Simulation summary

According to DFT (r2SCAN), an O atom (bonded to 1 In, 1 Ga and 1 Zn; 2.53 Å from the defect) at an O vacancy holding two H (charge 0; as two H on metals; the missing O was bonded to 1 In, 1 Ga and 2 Zn; nearest metals Ga at 1.8 Å, Zn at 2.0 Å, In at 2.2 Å, Zn at 2.3 Å and In at 3.6 Å) in amorphous InGaZnO4 (cooled at 270 K/ps) (remark: such values missed their lab check; a learned potential made the glass; the sign means little, as η is near 1) has a NQCC C_Q for ¹⁷O of -4.45 MHz and a η (EFG) of 0.93.